First-principles data

Formula, Space group, System, Theory, Remark, Typical nearest-neighbor distance d(Ir–Ir) [Å], Typical interatomic distance from iridium to the closest aluminum atom [Å], Typical nearest-neighbor distance d(Al–Al) [Å]
Al3Ir, P63/mmc, "randomly placed Ir atoms on Al sites, 6.2 per 100 lattice sites, or 8% of the Al sites", GGA-PBEsol, the perfect host distorts too; many defects may have changed form on relaxing, 2.90, 2.44, 2.70
IrAl, "Pm-3m, #221", "random vacancies on the Ir sublattice, 11.8 defects per 100 lattice sites, i.e. 24% of the Ir sublattice", GGA-PBEsol, -, 2.92, 2.53, 2.84